Calculated properties

delafossite CuFeO2 (gap: HSE06, wavelength: 589, thickness: 100) was studied in r²SCAN+U with independent particles and HSE06's gap, at long wavelengths, where its long-wave refractive index by independent particles equals 2.50 and its long-wave birefringence by independent particles equals 0.130.

a Zr4Zn2O(31-1) slab in C2/m was studied in DFT-r2SCAN, where its surface energy equals 1.64 J/m2.

GaAlSb2 in P-4m2 was studied in HSEsol, where its computed band gap equals 1.06 eV.

Ca3AlSb3 in Pnma was studied in a fit to the RPA's screening (on r²SCAN's bands), where its inverse range of the screening equals 1.16 Å⁻¹.

Within r²SCAN, quasi-harmonic to first order, Ta2Si in I4/mcm is found to have a mean linear thermal expansion at 300 K by r2SCAN of 5.5 10⁻⁶/K, a mean linear thermal expansion from 300 to 1000 K by r2SCAN of 6.0 10⁻⁶/K, a mean Grüneisen parameter at 300 K by r2SCAN of 1.60 and a thermal pressure coefficient at 300 K by r2SCAN of 3.75 MPa/K.

a Zr3Zn2O(110) slab in P4132 was studied in DFT-r2SCAN, where its work function equals 3.60 eV.

ZnBe2Te3 in Cc was studied in Boltzmann equation in r²SCAN, where its share of the lattice thermal conductivity that is tunnelling between modes at 300 K by the Boltzmann equation in r2SCAN equals 0.59 %, its ratio of the best direction's lattice thermal conductivity to the worst's at 300 K by the Boltzmann equation in r2SCAN equals 1.16, its lattice thermal conductivity in its worst direction at 300 K by the Boltzmann equation in r2SCAN equals 16.04 W/(m K), its mean width of the phonons, as a share of their frequency, in r2SCAN at 300 K equals 0.5 % and its mean lattice thermal conductivity in r2SCAN at 300 K equals 17.45 W/(m K).

Within DFT-r2SCAN, Zr3GaO in Cmcm is found to have a resistivity at 300 K of a square wire 8 nm wide in r2SCAN, with any correction for spin-orbit coupling of 28.4 μΩ cm, a Drude lifetime of the electrons at 300 K in r2SCAN, with any correction for spin-orbit coupling of 10.2 fs, a phonon-limited resistivity at 77 K by Ziman's formula in r2SCAN, with any correction for spin-orbit coupling of 5.68 μΩ cm, a plasma energy in r2SCAN, with any correction for spin-orbit coupling of 3.39 eV, a rise of the phonon-limited resistivity with temperature at 300 K in r2SCAN, with any correction for spin-orbit coupling of 0.375 % per K and a ratio of the highest to the lowest resistivity by direction of 6.10.